Computed values

At the r2SCAN level, GaAlN2 in No. 33 shows a volume of 10.9 Å³ per atom.